DFT results

## GeN₄Si₂ (Imma, no. 74)
DFT (PBEsol) results
Si–neighbour distance averaged over the 4 closest atoms: 1.846 Å